Simulation summary

* Ba2RhPaO6 in Fm-3m: r2SCAN meta-GGA magnetization M 0.0 μ_B/atom
* ZrAu3 in Pmmn: r2SCAN meta-GGA magnetization M 0.0 μ_B/atom
* AgNbO2F2 in Pc: optB86b-vdW magnetization M 0.0 μ_B/atom
* Cu3Au-type PtCu3: r2SCAN meta-GGA magnetization M 0.0 μ_B/atom
* HgMoO4 in I41/a: r2SCAN+D4 magnetization M 0.0 μ_B/atom
* Cd(OH)Br in P63mc: r2SCAN meta-GGA magnetization M 0.0 μ_B/atom
* PdTeO3 in C2/m: r2SCAN+rVV10 magnetization M 0.0 μ_B/atom
* La2CuFeO6 in R-3: r2SCAN+U magnetization M 0.3 μ_B/atom
* Na2TlAs in Fm-3m: r2SCAN meta-GGA magnetization M 0.0 μ_B/atom
* Os2B in P63/mmc: r2SCAN meta-GGA magnetization M 0.0 μ_B/atom
* Re2TcB in Cmcm: r2SCAN meta-GGA magnetization M 0.0 μ_B/atom
* RhVO4 in I41md: r2SCAN+rVV10 magnetization M 0.0 μ_B/atom
* NaS in Pmm2: r2SCAN meta-GGA magnetization M 0.0 μ_B/atom
* Cd3SbI3 in Pm: r2SCAN+rVV10 magnetization M 0.0 μ_B/atom
* LuBO3 in P6322: r2SCAN meta-GGA magnetization M 0.0 μ_B/atom
* As3P in R-3m: r2SCAN meta-GGA magnetization M 0.0 μ_B/atom
* Th3Al2C4 in P2/m: r2SCAN meta-GGA magnetization M 0.0 μ_B/atom
* Tl2HgSnSe4 in I-42m: r2SCAN+rVV10 magnetization M 0.0 μ_B/atom
* LaSi in Cmcm: DFT (PBEsol) magnetization M 0.0 μ_B/atom
* Tl2Cu2HfSe4 in C2/m: r2SCAN+rVV10 magnetization M 0.0 μ_B/atom
* Sn2AsS in R-3m: r2SCAN meta-GGA magnetization M 0.0 μ_B/atom
* Ba2H3Cl in P-3m1: r2SCAN+rVV10 magnetization M 0.0 μ_B/atom
* GeBr2 in P-3m1: rev-vdW-DF2 magnetization M 0.0 μ_B/atom
* InSbSe3 in R3m: r2SCAN meta-GGA magnetization M 0.0 μ_B/atom